Calculations on an In atom (neighbours O at 2.08, 2.08, 2.10, 2.12 and 2.19 Å; nearest metal Ga at 3.01 Å; 2.25 Å from the defect) at an O vacancy (charge +2; the missing O was bonded to 3 In and 1 Zn; nearest metals In at 2.3 Å, In at 2.4 Å, In at 2.4 Å, Zn at 2.7 Å and Ga at 3.6 Å) in amorphous multicomponent oxide with In, Ga and Zn cations in a mole ratio of 4:1:1 with r²SCAN ΔSCF (remark: not checked against measurements; a learned potential made the glass; includes a lasting rearrangement of the glass; without the cell's charged background, about 0.2 eV higher per unit of positive charge) yield an indium 3d core-level binding energy minus its mean value in the film without defects of -0.02 eV.
With vdW-DF2, we obtain for HfCl4 on Co(0001)-(1×1)-H with H in fcc hollow sites (molecular adsorption, coverage 1.19 nm⁻²) (remark: not checked against measurements) an adsorption energy E_ads (negative = exothermic) of -0.42 eV.
Calculations on off-center substitutional Cl at the Al site in tetragonal Al2Cu (I4/mcm, tetragonal) with RPBE + defect scattering theory (remark: not checked against measurements) yield an average residual resistivity per at.% over crystal directions, dilute limit of 12.9 μΩ cm per at.%.
With r²SCAN+rVV10//rev-vdW-DF2, we obtain for the reaction of adsorbed Al(CH3)3Br with adsorbed TiBr3 to give adsorbed Al(CH3)2Br and adsorbed Ti(CH3)Br3 on Al-terminated γ-TiAl(110) (remark: this method puts whole depositions too far uphill; the energy of spin polarization is rev-vdW-DF2's; the slab's lower magnetic state isn't used) a reaction energy relative to isolated adsorbed species, without coadsorbate interactions of -1.00 eV.
Calculations on vanadium (V, which isn't a vacancy) on Hf's site in monoclinic HfO2 (P21/c) (in its lowest form at each charge) with r2SCAN (remark: not checked against measurements) yield a V_rel (q = +1, EF = VBM) of -6.1 Å³, a charge-state +1 relaxation volume, Fermi level pinned to the conduction band edge of -5.3 Å³, a change in formation energy per unit tensile biaxial strain in the (001) plane for charge state +1 with the Fermi level at the valence band maximum of 175 meV/% and a strain coefficient of the formation energy for uniaxial stress along [100], tension positive, charge state q = +1, EF = VBM of 79 meV/%.
Calculations on the gas-phase abstraction In(CH3)3 + OH → In(CH2)(CH3)2 + H2O with PW6B95-D3(BJ)//ωB97X-D3(BJ) yield a ΔrH(298 K) of -68.7 kJ mol⁻¹.
Calculations on the reaction Rh(EtCp)(chd)* → Rh(cyclo[C(CHCH3)CHCHCHCH])(chd)* + H* on Rh(211) (chd: 1,3-cyclohexadiene) with rev-vdW-DF2 (remark: this method puts whole depositions too far uphill) yield a reaction energy relative to isolated adsorbed species, without coadsorbate interactions of -1.35 eV.
With r²SCAN+rVV10, we obtain for F at the coincidence interface of Rh(111) with two sheets of graphene (one solute atom per 0.81 nm², matched at 13:16 surface cells, rotated by 13.9°, graphene strained by -1.6% and -1.6%) (remark: not checked against measurements; an idealized interface, with no sites tried inside the graphene) an E_seg at the most favorable segregation site, relative to a substitutional site in bulk Rh (negative if bound) of -3.22 eV.